When SrNiSi (P4/nmm) ((001) biaxial strain, ε∥ = +1%, ε⊥ = 0) is calculated with PBEsol (remark: without LO-TO splitting), the highest-frequency Γ mode without LO–TO splitting is 353 cm⁻¹.
When Be₂F₃I (Cm) is calculated with PET-MAD-S 1.6+D3(BJ) (machine-learned potential) (remark: without LO-TO splitting), the highest-frequency Γ mode without LO–TO splitting is 1027 cm⁻¹.
We ran HSE06 on Cs₂AgCl₇ (I4/mmm) (+2.4% [001] uniaxial strain, lateral dimensions fixed) and found that its theoretical VBM–CBM gap is 1.9 eV.
We ran PBEsol on RbAlS₂ (C2/c) and found that its directionally averaged hole effective mass (harmonic mean) is 1.577 m₀, its Hill shear modulus is 8.73 GPa, its modulus of elasticity (Hill average) is 22.41 GPa, its νH is 0.283, its longitudinal acoustic velocity (polycrystalline average) is 3.308 km s⁻¹ and its polycrystalline transverse sound velocity is 1.818 km s⁻¹.
When BaRh₃B₂ (P6/mmm) ((0001) biaxial strain, ε∥ = +2%, ε⊥ = 0) is calculated with SevenNet-0 (machine-learned potential), the lowest zone-center optical phonon frequency (negative if imaginary) is 44.92 cm⁻¹.
As measured, unstrained Ti2Rh (MoSi2 type, I4/mmm) has a = 3.078, c = 9.882 Å. As measured, unstrained Ti2Rh (phase not stated) has a density of 6.76 g/cm³. We ran r2SCAN on Ti2Rh (I4/mmm) (-2% uniaxial strain along [001]) and found that its lattice parameter along the a axis is 3.067 Å, its unit cell dimension c is 9.610 Å, its density is 7.296 g cm⁻³, its mean nearest-neighbor separation is 2.669 Å, its smallest first-neighbour distance of titanium is 2.669 Å and its first-shell Ti bond distance (max.) is 3.249 Å.
We ran HSEsol on FeNi₄Ge₃ (P4/mmm) and found that its density of electronic states g(E) within roughly 0.2 eV on either side of the Fermi level is 0.245 states/eV per atom, its spin polarisation of the electronic states near the Fermi level is 2.90 % and its maximum local spin moment is 3.376 Bohr magnetons.
When YSc3O8 (Cm) (+1.6% biaxial strain in the (010) plane, other dimensions held) is calculated with PBEsol, the theoretical direct band gap is 3.431 eV.